When neutral V_Cs (8-fold site) in tetragonal Cs3NbO8 (#121) (calculated in a cell of 24 atoms) is calculated with GAM, the total magnetization of the cell is 1 μB and the highest spin moment of any atom is 0.101 μB.
We ran DFT-r2SCAN on neutral V_Ag in monoclinic Ca4AuAgN2 (#6) (calculated in a cell of 32 atoms) (remark: doubtful: the moment doesn't fit the electron count, so bands are partly filled on this k-mesh) and found that its total magnetization of the cell is 0.769 μB and its highest spin moment of any atom is 0.021 μB.
When a neutral S vacancy (site 2 of 2) in K2Mn3S4 (P2/c) (36-atom cell) is calculated with r²SCAN+rVV10 (remark: not the ground state), the total magnetization of the cell is 60 μB and the highest spin moment of any atom is 4.466 μB.
When P_O (next to 4 La) in pyrochlore lanthanum zirconate (1 of 28 replaced) is calculated with DFT-r2SCAN, the total magnetization of the cell is 1 μB and the highest spin moment of any atom is 0.334 μB.
We ran DFT-HSE06 on C substituting for N (site 3 of 6) in Zr4TiCrN6 (P3m1) (1 in 24) and found that its total magnetization of the cell is 9.757 μB and its highest spin moment of any atom is 2.353 μB.
When Pb substituting for Na (site 1 of 2) in Na4TlI5 (Immm) (1 in 12) is calculated with optB88-vdW, the total magnetization of the cell is 1.003 μB and the highest spin moment of any atom is 0.258 μB.
We ran DFT-PBEsol on a neutral F vacancy (2-fold site) in Ra2MgF6 (I4/mmm) (45-atom cell) and found that its total magnetization of the cell is 1 μB and its highest spin moment of any atom is 0.019 μB.
We ran r²SCAN-L on Au_Sn in orthorhombic Sr3Sn2O7 (#63) (1 of 4 replaced) (remark: doubtful) and found that its total magnetization of the cell is 0.375 μB and its highest spin moment of any atom is 0.156 μB.